formula & symmetry & functional & remark & magnetic moment [μB/atom] \\
\hline
rhombohedral iron aluminum sulfide Fe$_{5}$AlS$_{8}$ & R$\bar{3}$m, no. 166 & r²SCAN & - & 0.21 \\
rhombohedral uranium tantalum carbide UTaC$_{2}$ & R$\bar{3}$m, no. 166 & r²SCAN & - & 0.00 \\
trigonal V-Mo compound VMo$_{2}$ & P$\bar{3}$m1, no. 164 & r²SCAN & - & 0.00 \\
K2HgZn2GeTe6 & C2/c & r²SCAN & - & 0.00 \\
monoclinic calcium gold phosphide Ca$_{2}$AuP & P2$_{1}$/m, no. 11 & HSE06 & - & 0.00 \\
monoclinic holmium iridium oxide HoIr$_{3}$O$_{6}$ & C2/m, no. 12 & r²SCAN & 4f moments left out & 0.00 \\
AgGaTeS & I212121 & r²SCAN & - & 0.00 \\
Sr2LaO3 & R-3m & r2SCAN+rVV10 & - & 0.00 \\